With PBEsol, we obtain for KIn2TiCl6 (space group No. 146) (-3% uniaxial deformation along [1-100], cell otherwise fixed) a ⟨dNN⟩ of 2.576 Å, a minimum distance from In to its nearest neighbors of 3.011 Å and a longest center-to-vertex distance in the In coordination polyhedron of 3.232 Å.

Calculations on Zn6NPBi2 (space group Fm-3m) with vdW-DF2 yield a cell volume per atom of 21.5 A^3/atom.

With r²SCAN, we obtain for NbMn8Ni3 (space group P3m1) (remark: doubtful; without LO-TO splitting) a highest phonon wavenumber at q = 0 (without LO–TO splitting) of 438 cm^-1.

With HSE06+D3, we obtain for SiCl4 (space group No. 217) (external pressure of 1 GPa) a me* of 0.63 m_0.

Calculations on GaB2NSb2 (space group No. 156) with SevenNet-0 (machine-learned potential) yield a min. optical phonon freq. at Γ (imag. as negative) of 54.32 cm^-1.

With MACE-MPA-0 (machine-learned potential), we obtain for Ag4CuCl5 (space group No. 160) a K0 of 31 GPa.

Calculations on SrAlGeH (space group No. 156) (under biaxial strain of +2% in the (10-10) plane, other dimensions fixed) with r²SCAN yield a min. optical phonon freq. at Γ (imag. as negative) of 111.7 cm^-1.

Calculations on D024 TiPt3 (space group P63/mmc) (+1% biaxial strain in the (10-10) plane) with PET-OMAD-S (machine-learned potential) yield an E(ε) − E(0) of 3.976 meV per atom and an average in-plane stress (σxx + σyy)/2 (tensile > 0) of 4.223 GPa.

Calculations on CdHg2Zn2S5 (space group No. 160) with r²SCAN yield a C33 of 122.2 GPa, a C44 of 16.99 GPa, a Poisson's ratio (Voigt–Reuss–Hill average) of 0.358, a polycrystalline longitudinal sound velocity of 3.975 km/s, a vt (polycrystal) of 1.870 km/s and a Debye temperature from elastic wave velocities of 219.8 K.

Calculations on MgAu5Ag2 (space group No. 139) with PBEsol (remark: without LO-TO splitting) yield a highest phonon wavenumber at q = 0 (without LO–TO splitting) of 231 cm^-1.

With HSE06, we obtain for ScNiNO (space group Pmmm) (remark: doubtful) a calculated electronic band gap of 2.06 eV.

Calculations on Fe3Ni (space group No. 65) with PBEsol yield a cell volume per atom of 10.9 A^3/atom.

With rev-vdW-DF2, we obtain for PAt3 (space group No. 148) an a-axis length of 7.178 Å, a unit-cell parameter c of 20.21 Å and a D_calc of 7.302 g/cm^3.

Calculations on Sb2RuTiO6 (space group C2/m) with PBEsol yield a cell volume per atom of 12.4 A^3/atom.

Calculations on TaPt6Sn (space group No. 123) with optB88-vdW yield a density of states within about 0.2 eV of the Fermi energy of 0.563 states/eV per atom.

Calculations on AuBiCo6In4 (space group No. 156) with MACE-MPA-0 (machine-learned potential) yield a cell volume per atom of 17.3 A^3/atom.

With MACE-MPA-0 (machine-learned potential), we obtain for Ta3Ti4 (space group No. 139) (remark: doubtful: it relaxed to a cell whose proportions differ from the given one's by over 8%) a cell volume per atom of 17.4 A^3/atom.

With rev-vdW-DF2, we obtain for SnH3Cl (space group No. 36) a calculated min. direct gap of 4.569 eV.

Calculations on Mn3Co4Ge (space group No. 65) with PBEsol (remark: doubtful: it relaxed to a cell whose proportions differ from the given one's by over 8%) yield a density of states within about 0.4 eV of the Fermi energy of 0.630 states/eV per atom, a spin polarisation in the vicinity of the Fermi level of 71.28 %, a maximum local spin moment of 2.890 μB and an energy difference ΔE with respect to the I4/mmm ordered configuration of 30.33 meV per atom.

Calculations on CCl3F3Si (space group C2/m) with rVV10 yield a calculated electronic band gap of 5.76 eV.

With r2SCAN+rVV10, we obtain for PbSe (space group No. 63) (remark: doubtful) a me* of 0.15 m_0. In the lab, PbSe (NaCl type, Fm-3m) shows an electron mass of 0.3 m_e (300 K, density-of-states).

Calculations on ordered Ta0.5Nb0.5N (space group No. 44) (+2.4% biaxial strain parallel to (001)) with r²SCAN yield an a-axis length of 3.017 Å, a b of 5.905 Å, a unit-cell parameter c of 5.041 Å, a D_calc of 11.16 g/cm^3, a ⟨dNN⟩ of 2.236 Å and a minimum distance from N to its nearest neighbors of 2.235 Å.

With DD-RSH-CAM, we obtain for NaSrRhF6 (space group P312) (remark: doubtful: the step to a band edge, which was taken from another method's bands, may not hold here) a calculated electronic band gap of 9.41 eV.

With PBEsol, we obtain for Ca2AgAuAs2 (space group No. 51) an energy difference ΔE with respect to the P-6m2 ordered configuration of 3.458 meV per atom.

Calculations on Au2CdSiS3Te (space group No. 8) with PET-MAD-S 1.6 (machine-learned potential) yield a G_VRH of 13.40 GPa, a VRH-averaged elastic modulus E of 35.80 GPa, a Poisson's ratio (Voigt–Reuss–Hill average) of 0.336, a polycrystalline longitudinal sound velocity of 2.868 km/s, a vt (polycrystal) of 1.425 km/s and a Debye temperature from elastic wave velocities of 165.4 K.

With LDA, we obtain for Cu2ZnGeS2Se2 (space group No. 42) (remark: doubtful: it includes the strain energy of another functional's geometry) a heat of formation of -0.42 eV per atom.

Calculations on CuNiSbS3 (space group P212121) with SevenNet-l3i5+D3(BJ) (machine-learned potential) (remark: doubtful: it relaxed to a cell whose proportions differ from the given one's by over 8%) yield a cell volume per atom of 17.6 A^3/atom.

With r2SCAN-L, we obtain for Li2NbVS4 (space group No. 187) a mh* (harmonic average over directions) of 0.904 m_0.

With PBEsol+DMFT, we obtain for C4H10Br2CuN10 (space group No. 2) (external pressure of 2 GPa) a calculated electronic band gap of 1.46 eV.

With PBEsol, we obtain for ordered Si0.5Ge0.5S2 (space group No. 82) (-1% biaxial strain parallel to (100)) a cell volume per atom of 22.2 A^3/atom.

With r2SCAN+SOC, we obtain for BaRh3Cd2 (space group No. 191) a heat of formation of -0.15 eV per atom.

With HSE06, we obtain for VHf2SeS5 (space group No. 8) (external pressure of 2 GPa) a maximum local spin moment of 1.095 μB.